Computed values

Crystal & Space group & Case & Functional & Closest O-Mo contact [Å] \\
\hline
Mo & Im-3m & Mn-O pair (Mn on Mo's site and interstitial O), 108-site supercell, 3.90 Å apart, sharing 1 host neighbour, O beside 6 Mo & r²SCAN & 1.94 \\